DFT results

[r2SCAN+U+rVV10] CuFeInO4 (No. 10): bulk modulus = 176 GPa
[DFT (r2SCAN)] Mn5ZnN2 (No. 65): bulk modulus = 114 GPa